Simulation summary

- Ge$_2$SeTe (space group Cm): GW (G0W0 from r2SCAN) computed band gap 0.7 eV